First-principles data

GGA-PBEsol run on Pt9MnK2Si5 (C2) finished: formation energy = -0.55 eV/atom
HSE06+D3 run on CuGaO2 (copper gallium oxide) (I-42d) finished: formation energy = -1.28 eV/atom